Calculated properties

hydroxylated bixbyite Y2O3(111), with 3.1 bridging OH per nm², etch step *Y + *OH + HCl(g) + H2O(g) → *Y-Cl + H2O(g) + H2O(g) (HCl turning OH into H2O, with H2O as the proton's relay), cell area 1.94 nm²; r2SCAN+rVV10; O–Y separation at the saddle point (longest of 3 bonds broken in the reaction) 3.70 Å; lower bound on ν‡, the imaginary frequency at the saddle point 529 cm⁻¹